First-principles data

According to r²SCAN, SiGe:Be (F-43m, [Be] = 1.5×10²¹ cm⁻³, 6.25% of the Si sublattice) (non-SOC calculation, ordered alloy host at its undoped r2SCAN lattice constants, periodic neutral impurity array) (remark: not checked against measurements) has a number of free holes per dopant of 2. At the r²SCAN level, ZnSe (F-43m) with Li on 3.12% of the Zn sites (6.9×10²⁰ cm⁻³) (periodic array of neutral dopants, at the undoped r2SCAN lattice, no spin-orbit coupling) (remark: not checked against measurements) shows a number of free holes per dopant of 1. According to r²SCAN, AlAs (F-43m) with C on 6.25% of the As sites (1.4×10²¹ cm⁻³) (periodic array of neutral dopants, at the undoped r2SCAN lattice, no spin-orbit coupling) (remark: not checked against measurements) has a number of free holes per dopant of 1. At the r²SCAN level, GaAlAs2 (P-4m2) with C on 1.56% of the As sites (3.4×10²⁰ cm⁻³) (ordered alloy, periodic array of neutral dopants, at the undoped r2SCAN lattice, no spin-orbit coupling) (remark: not checked against measurements) shows a number of free holes per dopant of 1.